At the r2SCAN level, VLi₆Se₄Br₃ (R3, No. 146) shows a net magnetic moment μ of 0.00 μB per atom.